DFT results

With r²SCAN+rVV10, we obtain for a C atom (in C4H8O; bonded to 3 H and C) of reacted butanal (turned into C4H9O2 (with OH from the slab, on Si)) on α-cristobalite SiO$_2$(101) slab with single (Q3) silanols at a coverage of 4.9 nm⁻² (surface coverage 0.61 nm⁻²) (remark: other products may be lower) a C–H bond length of 1.09 Å, a bond distance R(C–C) of 1.52 Å and a vertical distance above the highest heavy atom of the adsorbate-free surface of 2.4 Å.